DFT results

| crystal | symmetry | theory | result | measured |
|---|---|---|---|---|
| HfMoGe2 | R-3m | r2SCAN | ρ_calc 9.608 g/cc; average distance from each atom to its closest neighbor 2.600 Å; a 3.689 Å; c lattice constant 18.47 Å; average of the 6 shortest interatomic distances from the Mo site 2.571 Å | - |
| Au10SnGe | P-1 | PBEsol | ρ_calc 17.03 g/cc; average distance from each atom to its closest neighbor 2.868 Å; Ge–neighbour distance averaged over the 12 closest atoms 2.908 Å; Sn–neighbour distance averaged over the 12 closest atoms 2.933 Å | - |
| monoclinic LuCuSe2 | C2/m | r2SCAN | ρ_calc 7.394 g/cc; average distance from each atom to its closest neighbor 2.530 Å; a 14.46 Å; b-axis length 4.006 Å; c lattice constant 6.925 Å; conventional-cell β 117.4 deg | LuCuSe2 (trigonal, P-3): density = 7.35 g/cm³ (X-ray) |
| trigonal Hg6SSeTe4 | P3m1 | r2SCAN | ρ_calc 7.680 g/cc; average distance from each atom to its closest neighbor 2.748 Å; a 4.526 Å; c lattice constant 22.25 Å; average of the 4 shortest interatomic distances from the Hg site 2.778 Å | - |
| tetragonal Zr2TiMoN4 | I4/mmm | PBEsol | ρ_calc 7.390 g/cc; average distance from each atom to its closest neighbor 2.174 Å; a 4.422 Å; c lattice constant 8.786 Å; average of the 6 shortest interatomic distances from the Mo site 2.228 Å | - |
| tetragonal Cu4Co4Pt2MnNi | I4/mmm | r2SCAN | ρ_calc 11.21 g/cc; average distance from each atom to its closest neighbor 2.555 Å; a 3.673 Å; c lattice constant 21.82 Å; Ni–neighbour distance averaged over the 12 closest atoms 2.571 Å; Mn–neighbour distance averaged over the 12 closest atoms 2.571 Å | - |
| orthorhombic ScZr3N4 | Cmmm | PBEsol | ρ_calc 6.693 g/cc; average distance from each atom to its closest neighbor 2.257 Å; a 6.412 Å; b-axis length 9.051 Å; c lattice constant 3.203 Å; average of the 6 shortest interatomic distances from the Zr site 2.269 Å | - |
| tetragonal Cd2SnSiBi4 | I-4 | r2SCAN | ρ_calc 6.980 g/cc; average distance from each atom to its closest neighbor 2.780 Å; a 6.665 Å; c lattice constant 12.93 Å; Cd–neighbour distance averaged over the 4 closest atoms 2.906 Å | - |